Computed values

1. NiTiSi(100) surface (P4/nmm), d$_{slab}$ = 5.4 Å: MACE-MPA-0 (machine-learned potential) surface energy 2.3 J/m²
2. Ti$_2$SiGe (C2/m), neutral Ti antisite on the Ge site (TiGe), biaxial ε$_∥$ = +2.4%, (001) plane in the ordered lattice's basis, cell size 36 atoms, μ$_i$ at pure-element values: PBEsol (remark: doubtful: it includes the strain energy of another functional's geometry) defect formation energy -0.1 eV
3. LaTe$_3$, neutral missing La atom (VLa) in a sheet, periodic cell with 32 atoms: PBE (remark: doubtful) work function 5.1 eV
4. WMoAs2I2 (Pm), free-standing 2D crystal, N = 2 layers: PBE+D3(BJ) computed band gap 0.0 eV
5. AuZnGa (P31m): r²SCAN density of states within about 0.4 eV of the Fermi level 0.268 states/eV per atom
6. GaInN$_2$(11-20) surface (P3m1), d$_{slab}$ = 10.0 Å: PBEsol ionization potential 5.3 eV
7. GaAl5N6 (P3m1), Mg substituting for Al (site 3 of 5), 1 in 20: PBEsol substitution energy 3.4 eV
8. HfSiC$_2$ (P3m1), N replacing C (NC) (next to 1 Si), 1 in every 16 substituted: r²SCAN net spin moment of the cell 0.999 μB, largest spin moment on one atom 0.096 μB
9. PdPtSi(10-10) surface (P-62m), d$_{slab}$ = 22.4 Å: PBE density of states within about 0.2 eV of the Fermi level 0.235 states/eV per atom
10. Ga$_3$AlP$_4$ (P-43m), Ni replacing Ga (NiGa), 1 in every 12 substituted: PBE (remark: doubtful: it includes the strain energy of another functional's geometry) substitution energy 1.7 eV
11. ScInAl2O6 (R3), neutral In vacancy, 40-atom cell: PBE net spin moment of the cell 2.998 μB, largest spin moment on one atom 0.439 μB
12. InScN$_2$ (R-3m), neutral missing Sc atom (VSc), relative to the pure elements, supercell of 28 atoms: LDA (remark: doubtful: it includes the strain energy of another functional's geometry) defect formation energy 9.4 eV
13. PdF4 (I41md), (100) surface, 9.9 Å film: PBEsol mean distance to the nearest neighbour 1.893 Å, distance between the film's outermost nuclei 9.502 Å, shortest distance between two atoms 1.848 Å
14. Al2InGaO6 (P-3m1), (10-10) slab, 10.9 Å thin film: LDA mean distance to the nearest neighbour 1.878 Å, distance between the film's outermost nuclei 10.44 Å, shortest distance between two atoms 1.722 Å
15. Ga$_2$In$_3$P$_5$(100) surface (I-4m2), d$_{slab}$ = 8.2 Å: PET-OMAD-S (machine-learned potential) surface energy 0.7 J/m²
16. SnCoTh (P-62m), Ga replacing Sn (GaSn), 1 in every 9 substituted: PBEsol density of states within about 0.4 eV of the Fermi level 0.517 states/eV per atom